Simulation summary

amorphous InGaZnO₄ with a low mass density of 4.75 g cm⁻³, O atom (bonded to 3 Ga; 2.79 Å from the defect) at an O vacancy (charge +2; the missing O was bonded to 2 Ga and 1 Zn; nearest metals Ga at 2.5 Å, Ga at 2.9 Å, Zn at 3.0 Å, Ga at 3.6 Å and In at 3.8 Å) by DFT-r2SCAN (remark: not checked against measurements; a learned potential made the glass; without the cell's charged background, about 0.2 eV higher per unit of positive charge; with the core hole its sign may differ) => initial-state O 1s binding energy relative to the average for oxygen in the defect-free film 0.20 eV, O 1s binding energy shift in the initial-state approximation, relative to the same atom without the defect 0.76 eV